First-principles data

In2AlP2As (P3m1) was studied in DFT (PBE), where its lowest zone-center optical phonon frequency (negative if imaginary) equals 43.77 cm⁻¹.

Within DFT (PBEsol), In5P3As2 (R3m) is found to have a lowest zone-center optical phonon frequency (negative if imaginary) of 32.68 cm⁻¹.

Within PET-OMat-S (machine-learned potential), W5Mo2 (C2/m) is found to have a lowest zone-center optical phonon frequency (negative if imaginary) of 142.6 cm⁻¹.

Within SevenNet-0 (machine-learned potential), MoNi (P4/mmm) (remark: doubtful: it relaxed to a cell whose proportions differ from the given one's by over 8%) is found to have a lowest zone-center optical phonon frequency (negative if imaginary) of 150.1 cm⁻¹.

ScNbSi2 (Pmn2_1) was studied in PET-OMat-S+D3(BJ) (machine-learned potential), where its lowest zone-center optical phonon frequency (negative if imaginary) equals 148.1 cm⁻¹.

IrPd2NiGe2 (P21/m) was studied in SevenNet-0 (machine-learned potential), where its lowest zone-center optical phonon frequency (negative if imaginary) equals 49.77 cm⁻¹.

As4S3Se3 (Cm) was studied in MACE-MPA-0+D3(BJ) (machine-learned potential), where its lowest zone-center optical phonon frequency (negative if imaginary) equals 22.59 cm⁻¹.

NiZnAl4 (I422) was studied in DFT (PBEsol), where its lowest zone-center optical phonon frequency (negative if imaginary) equals 137.3 cm⁻¹.

PtCuAl (Ima2) was studied in SevenNet-0 (machine-learned potential) (remark: doubtful: it relaxed to a cell whose proportions differ from the given one's by over 8%), where its lowest zone-center optical phonon frequency (negative if imaginary) equals -37.87 cm⁻¹.

Within SevenNet-l3i5 (machine-learned potential), Zn4SSeTe2 (Cm) is found to have a lowest zone-center optical phonon frequency (negative if imaginary) of 43.95 cm⁻¹.

Within EAM (force field), CoCu2 (C2/m) is found to have a lowest zone-center optical phonon frequency (negative if imaginary) of 114.7 cm⁻¹.

InTaO2S2 (Cmmm) was studied in SevenNet-l3i5 (machine-learned potential), where its lowest zone-center optical phonon frequency (negative if imaginary) equals 44.52 cm⁻¹.